SnGaLa (Cmcm, no. 63) / DFT (r2SCAN) / width of the hyperbolic range of photon energy: 0.00 eV / chroma C*: 4 / lightness L*: 74 / redness a*: 3 / yellowness b*: -2.5 / least plasma energy over polarisations: 2.05 eV
Y4C5 (Pbam, no. 55) / r2SCAN+rVV10 / width of the hyperbolic range of photon energy: 0.00 eV / chroma C*: 1 / lightness L*: 62 / redness a*: 0.00 / yellowness b*: 1 / least plasma energy over polarisations: 2.62 eV
Ir6Sr4O19 (I23, no. 197) / DFT (r2SCAN) / width of the hyperbolic range of photon energy: 0.00 eV / chroma C*: 48 / lightness L*: 45 / redness a*: 48 / yellowness b*: 1 / share of sunlight that a flat surface absorbs: 60 %
Hf3InN2 (P6_3/mmc, no. 194) / DFT (r2SCAN) / width of the hyperbolic range of photon energy: 0.00 eV / chroma C*: 9 / lightness L*: 82.4 / redness a*: -1 / yellowness b*: 9 / least plasma energy over polarisations: 3.01 eV
Ta2Se (P4/nmm, no. 129) / r2SCAN+rVV10 / width of the hyperbolic range of photon energy: 0.00 eV / chroma C*: 7 / lightness L*: 74 / redness a*: 4 / yellowness b*: 5 / least plasma energy over polarisations: 2.18 eV
Cu3Au-type PtNi3 / DFT (r2SCAN) / width of the hyperbolic range of photon energy: 0.00 eV / chroma C*: 1 / lightness L*: 86.7 / redness a*: -1 / yellowness b*: 1 / least plasma energy over polarisations: 7.00 eV
Rh4Mg9Sc11 (Cmmm, no. 65) / DFT (r2SCAN) / width of the hyperbolic range of photon energy: 0.00 eV / chroma C*: 2 / lightness L*: 78.1 / redness a*: 1 / yellowness b*: 2 / least plasma energy over polarisations: 2.11 eV
Zr3Te2 (I4/mmm, no. 139) / DFT (r2SCAN) / width of the hyperbolic range of photon energy: 0.00 eV / chroma C*: 4 / lightness L*: 70 / redness a*: -3 / yellowness b*: -3 / least plasma energy over polarisations: 1.48 eV